First-principles data

- perovskite SrTiO3 with 4 Ca for Sr in 8 formula units, one quasi-random cell, (001) film at +1% biaxial strain, space group Pm, pseudocubic axes a ≤ b: GGA-PBEsol (remark: the same calculation in PBEsol on the r2SCAN+rVV10 structure missed its lab check; for one orientation of the dopants) optical dielectric constant along the a axis 5.49, high-frequency relative permittivity ε_∞ in the b direction 5.79, ε^∞_cc 6.00
- Si-site B complexed with H in the vicinity of the Si(001)–SiO2 interface, 3.7 Å from interface 1 on the Si side: HISS (remark: one site in one model; shallow levels aren't counted) defect charge stable across the Si bandgap 0.00 e
- MoSi2 (#139), titanium diffusing by the vacancy mechanism, substitutional on the Mo site, paired with V_Mo: PBEsol on r²SCAN geometries (remark: not checked against measurements; a structure wasn't relaxed in its final electronic state; an upper bound; activation energies built on it missed their lab check) barrier to migration parallel to the (001) plane 6.05 eV, upper bound on the barrier to 3D long-range migration, E_m 8.87 eV, energy of the highest solute–vacancy exchange transition state above the lowest-energy solute–vacancy pair 4.50 eV
- reaction Ni(CH2CHCH2)(Cp)* → Ni(cyclo[CCHCHCHCH])(CH2CHCH2)* + H* on Al/Ni-terminated NiAl(110) precovered with 3.2 I per nm², A = 0.94 nm²: RPBE//rev-vdW-DF2 (remark: this method puts whole depositions too far uphill; the layer rearranges into a higher form than its reference, and a lower one may exist) ΔE_r (each adsorbed species calculated separately) 0.81 eV
- InGaZnO4 in the amorphous state, In atom (bonded to 5 O; 3.27 Å from the defect) at an O vacancy holding one H (charge -1; as H on metal; the missing O was bonded to 1 In and 3 Zn; nearest metals In at 1.4 Å, Zn at 2.2 Å, Zn at 2.4 Å, Zn at 3.0 Å and In at 3.2 Å): HSE06 on r²SCAN geometries (remark: such values missed their lab check, which had only other elements; a learned potential made the glass; metals trap two of the electrons, and in HSE06 such forms are almost never as stable as charge +1; includes a lasting rearrangement of the glass) ¹¹⁵In quadrupolar coupling constant C_Q -200 MHz
- β-Si3N4(0001) with 6.0 F and 6.0 NH per nm², recoil ejection of SiF from the surface, COM kick to SiF along the outward normal, E_recoil = 21.86 eV, 3 Si-N bonds to slab, group's Si at depth 1.28 Å from topmost atom, A_cell = 1.50 nm², T = 0 K, one run: r²SCAN molecular dynamics potential energy change at 5.73 fs 2.39 eV, potential energy change at 11.63 fs 5.97 eV, potential energy change at 19.05 fs 9.56 eV, potential energy change at 27.44 fs 12.06 eV, potential energy change at 37.19 fs 14.18 eV, potential energy change at 52.19 fs 15.90 eV
- amorphous SiO2 film surface with an areal OH density of 4.1/nm², reaction [C2H3O2]* + Ru(PhEt)(Et-chd) → [C2H3O2]Ru(PhEt)* + Et-chd (Ru(PhEt)(Et-chd) = (1-ethyl-1,4-cyclohexadiene)(ethylbenzene)ruthenium) at a full inhibitor layer of acetic acid (bound by AcOH + OH* → C2H3O2* + H2O; 3.4 per nm²), cell footprint 1.45 nm², gas pressure set to 10 Pa: transition-state theory on rev-vdW-DF2//r²SCAN+rVV10 (remark: not checked against measurements; from a constrained structure, not a true saddle; one patch of a glass that a learned potential made; the products lie above the transition state; the slab has a lower form; with estimated vibrations) E_a(from adsorbed state, 250 °C) in the Arrhenius rate law 2.36 eV, log10 of the first-order rate constant for reaction of the adsorbed species, in s⁻¹, at 250 °C -9.8, base-10 logarithm of the reactive sticking coefficient, 250 °C -23.2
- InAs (F-43m) with Sn on 3.12% of the In sites (5.6×10²⁰ cm⁻³), periodic array of neutral dopants, at the undoped r2SCAN+rVV10 lattice, no spin-orbit coupling: r²SCAN (remark: the same calculation in HSE06 missed its lab check; the sampled k-points may miss some valleys) optical band gap widening (undoped host, same electron concentration, jellium background) 1.417 eV, optical effective mass m*_opt of the dopant-free host with as many extra electrons and a uniform neutralizing background 0.237 m_e, unscreened plasma energy ħω_p of the undoped host at the same electron density in jellium 1.80 eV
- W_Ta in a-TaN, average over sites: r²SCAN (remark: not checked against measurements; a learned potential made the glass; some hops don't start from their lowest state; some hops differ from the host atom's; sites were chosen for an easy hop of the host's atom) energy gained on bringing a Ta vacancy from far away to a neighbouring site -0.24 eV, relative activation energy for vacancy hopping vs Ta (barrier difference less binding) 0.11 eV
- F at O's lattice site in an m-ZrO2(010) stack between TiN(001) electrodes, excess O 5.5 nm⁻², 3-fold Zr-coordinated site in m-ZrO2, 4.6 Å from the electrode's outermost plane at interface 1, 9.2×10¹³ cm⁻²: LAK (remark: one site in one model; not checked against measurements) defect formation energy for electrons exchanged with the electrode Fermi level, with respect to F2 and O2 molecules -0.60 eV
- Cu (#225), Si replacing Cu at the coherent twin interface with (111) twin plane: r²SCAN (remark: not checked against measurements) segregation energy at the site closest to the fault plane (negative = bound) -0.070 eV
- Ruddlesden-Popper-type Sr3Ti2O7 in which Ti is partly replaced by Al and Nb (1 and 1, respectively, per 2 formula units), lowest arrangement found, stress-free, space group Amm2, the ideal Ruddlesden-Popper cell's axes a ≤ b: DFT-LDA (remark: not checked against measurements) cell parameter a 3.841 Å, b-axis lattice constant 3.841 Å, unit-cell dimension c 20.103 Å, unit-cell volume per formula unit (V/Z) 148.32 Å^3, avg. ∠M–X–M (X = anion linking MX₆ octahedra) 178.5 deg
- HfZrO4 (#7), (Va_Zr–Va_O) defect complex, polar orthorhombic phase, Hf and Zr in alternate (001) planes, charge -1, spin 1/2, on the O site with 1 Hf and 2 Zr at a mean 2.11 Å, about C1 symmetry, nucleus: Hf with 7 O at 2.04 to 2.26 Å, 2.09 Å from the atom with the most spin: HSE (remark: this charge is never the stable one; the isotropic part lacks core polarization) principal component of A(¹⁷⁷Hf) with the smallest absolute value -21.6 MHz, ¹⁷⁷Hf HFC principal value A_ii (second largest in magnitude) -22.9 MHz, largest-magnitude principal value of the ¹⁷⁷Hf hyperfine tensor -23.6 MHz
- WSi2 (I4/mmm), randomly placed interstitial O atoms, 12.2 per 100 lattice sites: r²SCAN on PBEsol geometries g(E_F), electronic density of states per atom at the Fermi level 0.14 states/(eV atom)
- amorphous In-Ga-Zn oxide (In:Ga:Zn = 2:1:1), O atom (bonded to 2 In, 1 Ga and 1 Zn; 2.49 Å from the defect) at interstitial H (charge -1; as a hydroxyl; nearest metals Ga at 2.4 Å, Zn at 2.6 Å, Ga at 2.6 Å, Ga at 2.6 Å and In at 2.9 Å): HSE06 on r²SCAN geometries (remark: such values missed their lab check; a learned potential made the glass; the structure isn't a minimum in HSE06; metals trap two of the electrons, and in HSE06 such forms are almost never as stable as charge +1; includes a lasting rearrangement of the glass) C_Q (e²qQ/h) of ¹⁷O -3.06 MHz
- uncovered (111) face of CoSi2 with a terminal silicon–cobalt–silicon trilayer, S atom (bonded to O and 2 Cl, and to Co of the surface) of intact adsorbed SOCl2, adsorbate coverage of 0.91 per nm²: r²SCAN ΔSCF on r²SCAN+rVV10 geometries (remark: its lab check passed, but had no case like this; at best metastable, as a reacted form is lower) S 2p3/2 XPS peak position on a Fermi-referenced binding-energy scale calibrated with one measured line 165.55 eV
- a-InGaZnO (In:Ga:Zn = 2:1:2), In atom (bonded to 5 O; 3.85 Å from the defect) at an O vacancy (charge +2; the missing O was bonded to 3 In; nearest metals In at 2.5 Å, In at 2.5 Å, In at 2.5 Å, In at 3.3 Å and Zn at 3.4 Å): LAK on r²SCAN geometries (remark: such values missed their lab check, which had only other elements; a learned potential made the glass; includes a lasting rearrangement of the glass) ¹¹⁵In quadrupolar coupling constant C_Q -280 MHz
- fluorine interstitial (F_i) in amorphous In-Zn oxide with In:Zn = 2:1, q = -1, fluoride, d(F–Zn) = 2.01 Å, d(F–In) = 2.24 Å: r²SCAN (remark: a learned potential made the glass) wavenumber of the highest harmonic normal mode of the defect in a frozen host 351 cm^-1, net charge on that F (Bader partitioning) -0.81 e
- one Sn atom on free-standing graphene with a trivacancy: RPBE on r²SCAN+rVV10 geometries (remark: the same calculation in r2SCAN+rVV10 missed its lab check) E_bind at the most favourable binding site, free-atom reference, positive when bound 3.52 eV, ΔE_TS for atom permeation, referenced to the gas-phase atom -2.38 eV, energy of the most strongly bound site measured from the adatom state on the pristine sheet -3.55 eV, saddle-point energy for permeation through the sheet, relative to an adatom on the pristine sheet -2.41 eV
- C-type Sc2O3, point defect H_i: r²SCAN with HSE06 band edges (remark: a lower state may be missing; the host's gap may be too narrow) (1+/1−) charge transition level above the VBM 3.62 eV, (1+/1−) charge transition level below the CBM 2.07 eV
- skutterudite LaRu4Sb12, DFT-r2SCAN optimised crystal structure: r²SCAN with spin–orbit coupling + Boltzmann transport with a constant mean free path (remark: the same calculation in r2SCAN missed its lab check) Hall carrier density at 295 K from the absolute value of the average Hall coefficient 0.448 ×10²² cm⁻³, μ_H/λ at 295 K (mean free path λ in nm) 3.59 cm²/(V s)
- interstitial sulfur embedded within a suspended 2H-phase WS2 monolayer subjected to 2% equibiaxial tension: rev-vdW-DF2 stable defect charge q (E_F = midgap) 0.00 e
- TiAl3 (I4/mmm), Si on Al's site, the lowest of the inequivalent sites, rich limits set by the pure elements or spontaneous vacancies, ignoring other compounds: PBEsol on r²SCAN geometries (remark: not checked against measurements) dissolution energy of Si from bulk Si (Ti-rich) -0.93 eV, dissolution energy of Si from bulk Si (Al-rich) -0.39 eV
- amorphous In-Ga-Zn oxide (In:Ga:Zn = 2:3:1), In atom (neighbours O at 2.06, 2.10, 2.16, 2.24, 2.27 and 2.36 Å; nearest metal Ga at 3.15 Å; 5.46 Å from the defect) at an O vacancy (charge +1; the missing O was bonded to 1 In and 2 Ga; nearest metals Ga at 1.7 Å, In at 2.1 Å, Ga at 2.3 Å, Ga at 3.2 Å and Ga at 3.7 Å): r²SCAN (remark: a learned potential made the glass; this form is never the stable one in HSE06) integrated s spin density within the atom's PAW sphere 0.002 electrons, l = 1 projected spin population in the atom's PAW augmentation sphere 0.002 electrons, d-projected spin population within the atomic PAW sphere 0.001 electrons
- isolated neutral Cl–Kr atom pair, energy: CM frame, scattering: classical, potential: repulsive part, state: lowest found: scalar-relativistic LDA (remark: not checked against measurements) diffusion cross-section Q⁽¹⁾ at E = 100 eV 4.04 Å², diffusion cross-section Q⁽¹⁾ at E = 300 eV 2.37 Å², diffusion cross-section Q⁽¹⁾ at E = 1000 eV 1.13 Å², diffusion cross-section Q⁽¹⁾ at E = 3000 eV 0.541 Å²
- GeF3-OSiH3 + F⁻(aq) (Ge–O cleavage, SiGe oxide cluster model), with 3 extra explicit water molecules and 1 M etchant, via an associative route: PBE0-D3(BJ)/SMD//B3LYP-D4 (remark: this method missed its lab check) ΔG(TS4) vs. separated reactants (Ge–O cleavage, 25 °C) -35.5 kJ mol⁻¹, ΔG of the product complex vs. separated reactants (25 °C) -59.5 kJ mol⁻¹
- reaction Ir(EtCp)(chd)* + O* → Ir(cyclo[CH2CHCHCHCHCH])(EtCp)* + OH* on Ir(111), chd: 1,3-cyclohexadiene: harmonic transition-state theory on optB88-vdW//rev-vdW-DF2 (remark: the same calculation in rev-vdW-DF2 missed its lab check on barriers) log10 of the site-normalized forward rate constant in s⁻¹ at unit coverages, 200 °C 1.4, log10 of the site-normalized forward rate constant in s⁻¹ at unit coverages, 300 °C 3.6, log10 of the site-normalized forward rate constant in s⁻¹ at unit coverages, 400 °C 5.2, log10 k_b (s⁻¹ per site, unit coverages) at 300 °C -15.4
- AlN(0001) with 0.75 ML NH2 + 0.25 ML NH3 on the surface Al atoms, (1,3-cyclohexadiene)(p-cymene)ruthenium adsorbed, cell footprint 1.00 nm², gas pressure set to 10 Pa: transition-state theory on ωB97M-V//r²SCAN+rVV10 (remark: not checked against measurements; crowded by its periodic images; the polar slab has an unscreened field) log10 θ_eq of the intact molecule at 250 °C, neglecting reactions -4.9
- C15 YNi2, DFT-r2SCAN optimised crystal structure: PBEsol + Boltzmann transport with a constant mean free path (remark: not checked against measurements) three-axis average of the transverse orbital MR at a field-mean free path product of 100 T nm 3.1 %, three-axis average of the transverse orbital MR at a field-mean free path product of 1000 T nm 60 %, ordinary (orbital) longitudinal magnetoresistance averaged over three axes at a field–mean-free-path product of 100 T nm 0.68 %, ordinary (orbital) longitudinal magnetoresistance averaged over three axes at a field–mean-free-path product of 1000 T nm 9.3 %
- heavily carbon-doped InAs (F-43m, 1.1×10²¹ dopant atoms/cm³ on 6.25% of the arsenic sites), non-SOC calculation, ordered array of charge-neutral dopants, undoped r2SCAN+rVV10 cell parameters: HSE06 on r²SCAN geometries (remark: not checked against measurements) E_V(doped) − E_V(undoped) with the host cores aligned 0.082 eV, retained spectral weight at the valence band maximum (VBM) 97 %, proportion of the VBM wavefunction residing on C 4.0 %, conduction-band shift ΔE_c relative to the undoped crystal, aligned at the host cores -0.100 eV, Bloch character retained by the conduction band edge 97 %, proportion of the CBM wavefunction residing on C 3.9 %
- polar orthorhombic (Pca21) HfO2 with La on 12.5% of the cation sites, Ce on 6.25% of the cation sites and compensating vacancies on 3.12% of the O sites, stress-free, one quasi-random Hf26La4Ce2O62 cell: r²SCAN+rVV10 (remark: the polar phase is strongly distorted) effective coordination number around O 3.3, average bond distance of O to its bonded neighbors 2.155 Å
- free-standing SnO monolayer with Zn at the Sn site: HSE (remark: a lower bound, as the guest's own compounds aren't counted; not checked against measurements) E^f[D^0] at the Sn-rich limit, with hcp Zn as the Zn reservoir 0.05 eV, E^f[D^0] at the O-rich limit, with hcp Zn as the Zn reservoir -2.30 eV